Simulation summary

1. BMe3 adsorbed on bare NiAl(110), non-dissociative adsorption, θ = 1.08 nm⁻²: r2SCAN+rVV10 (remark: this method missed its lab check) adsorption energy, negative when adsorption is favourable -0.36 eV
2. amorphous Ta2O5 film surface with an areal OH density of 4.7/nm², reaction O-H* + MoO2Cl2 → O-MoO2Cl* + HCl at a full inhibitor layer of bis(dimethylamino)dimethylsilane (bound by SiMe2(NMe2)2 + H* → SiC4H12N* + C2H7N; 3.1 per nm²), less one molecule per cell,, 1.27 nm² of surface per supercell: HSE06-D3(BJ)//r2SCAN+rVV10 (remark: not checked against measurements; one patch of a glass that a learned potential made; the slab has a lower form) transition-state level, with the zero of energy at the separated reactants -0.23 eV, barrier height measured from the adsorbed state 0.33 eV, transition-state destabilization by the inhibitor (positive if raised), inhibited minus uninhibited surface at their respective best sites 1.14 eV, final-state energy with products adsorbed, relative to reactants at infinite separation -0.76 eV, reaction energy from the separated reactants to the separated products -0.49 eV
3. an adatom of Sc on free-standing monolayer h-BN: r2SCAN+rVV10 stable defect charge q (E_F = midgap) 0.00 e
4. mono-Cl-terminated Si(100)-(2×1) (one Cl bonded to each dimer atom), etch step (*Si)2(*SiCl)Si• + CH3Cl(g) → (*Si)2(*SiCl)SiCl + CH3(g) (the dangling bond taking Cl from CH3Cl), periodic surface cell, 1.18 nm² in area: r2SCAN+rVV10 difference in zero-point energy between the transition state and the adsorbed state (TS minus adsorbed) -0.06 eV, difference in zero-point vibrational energy between the transition state and the separated reactants -0.03 eV, ZPE correction to the adsorption energy before reaction 0.03 eV, ZPE correction to the reaction energy (separated reactants → separated products) -0.17 eV